Computed values

Hf₃Te₄ (P6₃/m, hexagonal) was studied in r2SCAN+rVV10, where its ΔHf equals -0.87 eV per atom.